DFT results

In experiments on unstrained CsBr (CsCl type, Pm-3m), the band gap is 7.3 eV (mostly low-temperature values). When cesium bromide (Pm-3m) (using the CsI cell parameters) is calculated with PBE0@PBE, the computed smallest valence-to-conduction band gap at the same k-point is 5.596 eV.